Calculated properties

gaseous PH2(NiPr2) (name: (diisopropylamino)phosphine) was studied in binary-encounter-Bethe (BEB) theory on Hartree-Fock orbitals with an ωB97M-V threshold (remark: this method missed its lab check), where its peak electron-impact TICS equals 22.1 Å².
Within PBEsol on HSE06 geometries, Mn on Ga's site next to Sc on Ga's site in wurtzite GaN [P63mc] (charge +1, spin 3/2, about Cs symmetry, nucleus: Ga with 4 N at 1.93 to 1.97 Å, 3.19 Å from the atom with the most spin, mean of 2 alike) is found to have a ⁶⁹Ga quadrupole coupling constant of 12.9 MHz and a Voronoi atomic spin population ρ of 0.016 electrons.
Within BEEF-vdW on rev-vdW-DF2 geometries, an ordered monolayer of the phosphonic acid C8H19O3P (R-PO(OH)2 → RPO3H* + ½ H2, R = octyl) on bare Pd(111) surface (remark: this kind of calculation missed its lab check; r2SCAN+rVV10's magnetism here may be an artefact; at one density or more, without spin, though the layer may be magnetic) is found to have an energetically most favorable coverage on a per-molecule basis (out of 3.81, 4.36 and 5.09) of 3.81 molecules/nm².
Within HSE06 hybrid DFT, the As_Al defect near the Al₂O₃/In₀.₅Ga₀.₅As(001) interface with cation termination (5.8 Å into the amorphous Al2O3 from interface 1, the upper cation-terminated (001) face of In0.5Ga0.5As against Al2O3, at a site bonded to 5 O) (remark: one site in one model; one charge is only metastable; this method missed its lab check; includes rebonding) is found to have a ΔQ (+2/+1) of 10.8 amu^½ Å.